Calculated properties

Compound & Space group & Case & Method & Remark & Isotropic ¹⁷⁷Hf hyperfine coupling a [MHz] & Axial ¹⁷⁷Hf hyperfine coupling b (A∥ = a + 2b) [MHz] \\
\hline
HfZrO$_{4}$ & Pc & H$_{\mathrm{i}}$-Ti$_{\mathrm{Hf}}$ pair, polar orthorhombic phase, Hf and Zr in alternate (001) planes, charge -2, spin 1/2, about C1 symmetry, nucleus: Hf with 1 H at 1.98 Å and 7 O at 2.06 to 2.49 Å, 3.61 Å from the atom with the most spin & DD-PBE0 on HSE06 geometries & hardly checked against measurements for such a metal; the isotropic part lacks core polarization & 0.40 & 0.09 \\
ferroelectric orthorhombic HfO$_{2}$ & - & H$_{\mathrm{i}}$-Sr$_{\mathrm{Hf}}$ pair, charge 0, spin 1/2, about C1 symmetry, nucleus: Hf with 7 O at 2.01 to 2.26 Å, 2.08 Å from the atom with the most spin & HSE06 hybrid DFT & this charge is never the stable one; the electron may be partly the host's own; the isotropic part lacks core polarization & -26.2 & -0.77 \\
cubic Y2O3 & Ia-3 & F on O's site next to Hf on Y's site, charge -2, spin 1, on the Y site with 6 O at a mean 2.28 Å, about C1 symmetry, nucleus: Hf with 5 O at 2.09 to 2.24 Å, part of the defect, 3.72 Å from the atom with the most spin & PBEsol on HSE06 geometries & hardly checked against measurements for such a metal; the isotropic part lacks core polarization & -0.50 & 4.19 \\
zircon-type HfSiO$_{4}$ & - & Y$_{\mathrm{Hf}}$-N$_{\mathrm{O}}$ pair, charge 0, spin 1, about Cs symmetry, nucleus: Hf with 7 O at 2.04 to 2.30 Å and 1 N at 2.23 Å, 2.23 Å from the atom with the most spin & DD-PBE0 on HSE06 geometries & the isotropic part lacks core polarization & -16.1 & -0.74 \\
alpha-Al$_{2}$O$_{3}$ & R-3c & Zn$_{\mathrm{Al}}$-Hf$_{\mathrm{Al}}$ pair, charge -1, spin 1/2, about C1 symmetry, nucleus: Hf with 6 O at 1.96 to 2.20 Å, part of the defect and with the most spin & DD-PBE0 on HSE06 geometries & hardly checked against measurements for such a metal; the orbital term is left out, and may be large; the isotropic part lacks core polarization & -103 & -19.9 \\
α-quartz SiO$_{2}$ & P3$_{2}$21 & Cu$_{\mathrm{i}}$-Hf$_{\mathrm{Si}}$ pair, charge +2, spin 1/2, about C1 symmetry, nucleus: Hf with 4 O at 1.88 to 2.02 Å, part of the defect, 2.97 Å from the atom with the most spin & HSE06 hybrid DFT & hardly checked against measurements for such a metal; the isotropic part lacks core polarization & -6.73 & 0.41 \\